DFT results

[a hydrogen-like model (on r2SCAN's band mass)] Bi2O2S (space group #58), chlorine atom occupying an oxygen lattice site (Cl_O) (remark: a hydrogen-like estimate): depth of the donor charge transition level from the CBM = 0.00 eV, deepest defect energy level (above the VBM or below the CBM, whichever is closer) = 0.00 eV
[r2SCAN, against HSE06's band edges] tetragonal HfSrO3 (space group #140), iron atom occupying a hafnium lattice site (Fe_Hf): depth of the donor charge transition level from the CBM = 4.06 eV, acceptor energy level E_A measured from the top of the valence band = 1.80 eV, deepest defect energy level (above the VBM or below the CBM, whichever is closer) = 1.80 eV
[r2SCAN, against HSE06's band edges] Ga4SiO8 (space group #12), interstitial carbon (C_i): depth of the donor charge transition level from the CBM = 1.76 eV, acceptor energy level E_A measured from the top of the valence band = 3.17 eV, deepest defect energy level (above the VBM or below the CBM, whichever is closer) = 1.85 eV
[r2SCAN, against HSE06's band edges] beta-Ga2O3 (space group #12), manganese atom occupying a gallium lattice site (Mn_Ga): depth of the donor charge transition level from the CBM = 1.49 eV, acceptor energy level E_A measured from the top of the valence band = 3.68 eV, deepest defect energy level (above the VBM or below the CBM, whichever is closer) = 1.49 eV, defect-related photoluminescence (PL) peak energy = 1.63 eV, classical carrier capture barrier ΔE_b = 0.62 eV
[r2SCAN, against HSE06's band edges] MgAs2 (space group #98), chromium atom occupying an arsenic lattice site (Cr_As): depth of the donor charge transition level from the CBM = 0.84 eV, acceptor energy level E_A measured from the top of the valence band = 1.25 eV, deepest defect energy level (above the VBM or below the CBM, whichever is closer) = 0.65 eV, defect-related photoluminescence (PL) peak energy = 0.28 eV, classical carrier capture barrier ΔE_b = 0.03 eV
[r2SCAN, against HSE06's band edges] ZnHo2S4 (space group #62), calcium atom occupying a holmium lattice site (Ca_Ho) (remark: 4f levels left out): depth of the donor charge transition level from the CBM = 2.88 eV, deepest defect energy level (above the VBM or below the CBM, whichever is closer) = 0.45 eV, acceptor transition level of the dopant relative to the valence-band maximum = 0.45 eV
[r2SCAN, against HSE06's band edges] Y4Al4O11 (space group P1), Co on Al's site: depth of the donor charge transition level from the CBM = 2.45 eV, acceptor energy level E_A measured from the top of the valence band = 0.47 eV, deepest defect energy level (above the VBM or below the CBM, whichever is closer) = 0.78 eV, defect-related photoluminescence (PL) peak energy = 1.00 eV, classical carrier capture barrier ΔE_b = 0.26 eV
[r2SCAN, against HSE06's band edges] Sn3Ti7O20 (space group #65), antimony atom occupying a tin lattice site (Sb_Sn): depth of the donor charge transition level from the CBM = 0.27 eV, acceptor energy level E_A measured from the top of the valence band = 3.03 eV, deepest defect energy level (above the VBM or below the CBM, whichever is closer) = 0.27 eV
[r2SCAN, against HSE06's band edges] NbBi3O7 (space group #20), interstitial nitrogen (N_i): depth of the donor charge transition level from the CBM = 1.79 eV, acceptor energy level E_A measured from the top of the valence band = 1.41 eV
[r2SCAN, against HSE06's band edges] Ti7Zr5O24 (space group #7), tantalum atom occupying a titanium lattice site (Ta_Ti): depth of the donor charge transition level from the CBM = 0.65 eV, deepest defect energy level (above the VBM or below the CBM, whichever is closer) = 0.65 eV
[r2SCAN, against HSE06's band edges] Ta3N5 (space group Cmcm), interstitial C: depth of the donor charge transition level from the CBM = 0.01 eV, deepest defect energy level (above the VBM or below the CBM, whichever is closer) = 0.62 eV
[r2SCAN+rVV10, against HSE06's band edges] CaLiSb (space group #216), interstitial hydrogen (H_i): depth of the donor charge transition level from the CBM = 1.03 eV, acceptor energy level E_A measured from the top of the valence band = 0.22 eV, deepest defect energy level (above the VBM or below the CBM, whichever is closer) = 0.22 eV, formation energy of H_i⁺ at the VBM = 1.52 eV
[r2SCAN+rVV10, against HSE06's band edges] realgar (As4S4) (space group #14), vanadium atom occupying an arsenic lattice site: depth of the donor charge transition level from the CBM = 1.83 eV, acceptor energy level E_A measured from the top of the valence band = 1.46 eV, deepest defect energy level (above the VBM or below the CBM, whichever is closer) = 0.79 eV
[r2SCAN, against HSE06's band edges] AlHg2CuS4 (space group #82), interstitial nitrogen (N_i): depth of the donor charge transition level from the CBM = 0.51 eV, deepest defect energy level (above the VBM or below the CBM, whichever is closer) = 0.51 eV
[r2SCAN, against HSE06's band edges] Be2GeSiN4 (space group #82), carbon atom occupying a nitrogen lattice site (C_N): depth of the donor charge transition level from the CBM = 3.89 eV, acceptor energy level E_A measured from the top of the valence band = 1.96 eV, deepest defect energy level (above the VBM or below the CBM, whichever is closer) = 1.96 eV
[r2SCAN, against HSE06's band edges] rhombohedral BiAlO3 (space group R3c), Bi on Al's site: depth of the donor charge transition level from the CBM = 1.91 eV, deepest defect energy level (above the VBM or below the CBM, whichever is closer) = 1.91 eV